First-principles data

crystal & space group & case & method & remark & E$_{surf}$ [J m⁻²] \\
\hline
LuNaO$_2$ (10$\bar{1}$0) surface & R$\bar{3}$m & slab thickness = 9.5 Å & HSE06 & - & 1.8 \\
AgAs$_2$ (001) surface & P2$_1$/c & slab thickness = 7.7 Å & HSE06 & doubtful: it includes the strain energy of another functional's geometry & 0.9 \\
MnNi$_9$Pt$_2$ (0001) surface & P$\bar{3}$m1 & slab thickness = 18.6 Å & r2SCAN & doubtful: it includes the strain energy of another functional's geometry & 1.7 \\
Ba$_2$O$_4$V (001) surface & I4/mmm & slab thickness = 19.9 Å & SevenNet-l3i5 (machine-learned potential) & - & 0.2 \\
C$_3$GeSi$_3$Sn (010) surface & Amm2 & slab thickness = 13.8 Å & optPBE-vdW & doubtful: it includes the strain energy of another functional's geometry & 1.4 \\
NiTi$_2$ (101) surface & I4/mmm & slab thickness = 14.2 Å & r2SCAN & - & 2.4 \\
BiCl$_6$CoTl (11$\bar{2}$0) surface & P312 & slab thickness = 13.4 Å & PBEsol & - & 0.1 \\
CCr$_3$Ga (110) surface & Cmcm & slab thickness = 5.4 Å & MACE-MPA-0 (machine-learned potential) & - & 2.3 \\
TaNi3 & P63/mmc & (0001) surface, 8.5 Å film & LDA (VWN) & doubtful: it includes the strain energy of another functional's geometry & 2.6 \\
AlCCr$_2$ (11$\bar{2}$0) surface & R3m & slab thickness = 8.4 Å & r2SCAN & doubtful & 2.1 \\
Al$_2$Au$_7$Cu (100) surface & I4/mmm & slab thickness = 6.2 Å & PBEsol & - & 1.1 \\
Al$_3$La$_3$RhSn$_2$ (10$\bar{1}$0) surface & P$\bar{6}$2m & slab thickness = 19.3 Å & r2SCAN & - & 0.8 \\